Simulation summary

r²SCAN gives orthorhombic Mn5Ge (Cmmm) a volume of 13.9 Å^3/atom. r²SCAN gives BaCoTe3 (P4mm) a volume of 33.3 Å^3/atom. r²SCAN gives LiTa2NbO8 (Cmmm) a volume of 12.5 Å^3/atom. r2SCAN+rVV10 gives orthorhombic In2UO6 (Pbcn) a volume of 13.2 Å^3/atom.